{"compound": "CrB-type PdZr", "method": "LAK", "N(E) within ~0.2 eV of E_F [states/eV per atom]": 0.558, "average v_F [10⁵ m/s]": 3.594}
{"compound": "Rb2PdF5", "space_group": "P4/mmm", "system": "+2.4% biaxial strain in the (100) plane", "method": "rev-vdW-DF2", "N(E) within ~0.2 eV of E_F [states/eV per atom]": 0.076, "strain energy [meV per atom]": 5.322, "mean biaxial stress (tension positive) [GPa]": 1.623}
{"compound": "rhombohedral NiIr₄Si₂", "space_group": "R3̄m, No. 166", "system": "biaxially strained by +4.5% in the (0001) plane, cell otherwise fixed", "method": "vdW-DF2", "N(E) within ~0.2 eV of E_F [states/eV per atom]": 0.668}
{"compound": "HfFe5", "space_group": "F-43m", "system": "at 2.5 GPa", "method": "hybrid DFT (HSE06)", "N(E) within ~0.2 eV of E_F [states/eV per atom]": 0.181, "spin polarization near the Fermi level [%]": 41.47, "largest atomic spin magnetic moment [μ_B]": 3.160}
{"compound": "cubic InCuPdHf", "space_group": "F4̄3m, No. 216", "method": "hybrid DFT (HSE06)", "N(E) within ~0.2 eV of E_F [states/eV per atom]": 0.256, "average v_F [10⁵ m/s]": 6.832}
{"compound": "MgRuPb2O6", "space_group": "C2/m", "method": "DFT-LDA", "N(E) within ~0.2 eV of E_F [states/eV per atom]": 0.542, "largest atomic spin magnetic moment [μ_B]": 0.004}
{"compound": "tetragonal InSr₂O₄", "space_group": "I4/mmm, No. 139", "method": "DFT (PBEsol)", "N(E) within ~0.2 eV of E_F [states/eV per atom]": 1.044, "polycrystalline shear modulus in the Voigt-Reuss-Hill approximation [GPa]": 43.22, "VRH-averaged elastic modulus E [GPa]": 113.2, "stiffness matrix element C11 [GPa]": 179.5, "stiffness matrix element C12 [GPa]": 39.33, "stiffness matrix element C13 [GPa]": 63.94}
{"compound": "cubic V₃Ti", "space_group": "Fm3̄m, No. 225", "method": "OFR2", "N(E) within ~0.2 eV of E_F [states/eV per atom]": 1.908, "average v_F [10⁵ m/s]": 3.255}
{"compound": "tetragonal CuRh₂", "space_group": "I4/mmm, No. 139", "method": "HISS", "N(E) within ~0.2 eV of E_F [states/eV per atom]": 0.775, "average v_F [10⁵ m/s]": 4.736}
{"compound": "orthorhombic GaAu₃Ba₂", "space_group": "Pmm2, No. 25", "method": "OFR2", "N(E) within ~0.2 eV of E_F [states/eV per atom]": 0.557}
{"compound": "orthorhombic Mo₄TaHf", "space_group": "Cmmm, No. 65", "system": "in the unit cell of TiTaMo₄", "method": "DFT (r2SCAN)", "N(E) within ~0.2 eV of E_F [states/eV per atom]": 0.479, "direction-averaged Drude plasma frequency [eV]": 6.777, "ρ_0λ averaged over transport directions [10⁻¹⁶ Ω m²]": 8.636}
{"compound": "rhombohedral AuPtLa₂", "space_group": "R3m, No. 160", "method": "LAK", "N(E) within ~0.2 eV of E_F [states/eV per atom]": 0.717, "average v_F [10⁵ m/s]": 3.109}